Calculated properties

r2SCAN on HSE06 geometries run on monoclinic HfO2 in P21/c, Ir on Hf's site, charge -2, spin 1/2, about C1 symmetry, nucleus: Hf with 7 O at 2.04 to 2.21 Å, 3.56 Å from the atom with the most spin (remark: hardly checked against measurements for such a metal; this charge is never the stable one; the isotropic part lacks core polarization) finished: isotropic hyperfine coupling constant of ¹⁷⁷Hf = 5.86 MHz, ¹⁷⁷Hf anisotropic hyperfine parameter b (A∥ = a + 2b) = 0.48 MHz